[r2SCAN ΔSCF on r2SCAN+rVV10 geometries] pristine ruthenium (0001) substrate, surface Ru atom (bonded to H and 9 Ru, and to C of the adsorbate; level with the adsorbate-free surface's top heavy atom) beside reacted EtI (split into C2H5 (on Ru) and I (on Ru)), coverage = 0.99/nm2 (remark: its lab check passed, but had no case like this; other products may be lower): binding energy E_b of the ruthenium 3d5/2 level with respect to the Fermi energy after calibration to one experimental line = 279.78 eV, ΔBE(Ru 3d5/2) vs. the substrate peak = -0.22 eV, ΔBE_initial(Ru 3d5/2) vs. substrate peak = -0.19 eV, core-hole screening contribution to the Ru 3d5/2 BE shift relative to the substrate signal = -0.03 eV